Simulation summary

ML NbOI$_{2}$ (NbOI$_{2}$ structure), at -4% biaxial strain, relaxed from a polar start; r2SCAN meta-GGA (remark: not checked against measurements; it has no polar well); calculated bandgap energy 0.8 eV
4L WSe$_{2}$ (AbA BaB AcA CaC), sites lettered from the bottom, anions in capitals; HSE06 on r²SCAN+rVV10 geometries (remark: not checked against measurements); calculated bandgap energy 1.7 eV